{"formula": "amorphous InGaZnO4 of low density (5.24 g/cm³)", "case": "In atom (neighbours O at 2.14, 2.18, 2.22, 2.23, 2.27 and 2.51 Å; nearest metal Ga at 2.97 Å; 5.29 Å from the defect) at an O vacancy (charge +1; the missing O was bonded to 1 Ga and 2 Zn; nearest metals Ga at 1.8 Å, Zn at 2.0 Å, Zn at 2.2 Å, Zn at 3.0 Å and Ga at 3.6 Å)", "xc": "LAK on r2SCAN geometries", "remark": "not checked against measurements; a learned potential made the glass; the isotropic part lacks core polarization; this form is never the stable one in HSE06", "isotropic ¹¹⁵In hyperfine coupling [MHz]": 47.6, "principal ¹¹⁵In hyperfine value (smallest in size) [MHz]": 46.8, "principal ¹¹⁵In hyperfine value (middle in size) [MHz]": 47.1, "principal ¹¹⁵In hyperfine value (largest in size) [MHz]": 48.8}